1. Ir2La3O (No. 15), 193Ir nuclear gamma resonance (NGR) spectrum: r2SCAN meta-GGA quadrupole splitting (Ir) -5.17 mm/s, field gradient Vzz (Ir) -33.2 ×10²¹ V/m², field gradient's asymmetry (Ir) 0.26